First-principles data

With r2SCAN, we obtain for Hf2CrN (space group P63/mmc) (remark: not the ground state) a density of 11.38 g/cm³, a mean distance to the nearest neighbour of 2.416 Å, a lattice constant a of 3.154 Å, a lattice constant c of 14.32 Å and a mean distance from the Cr site to its 12 nearest neighbours of 3.024 Å.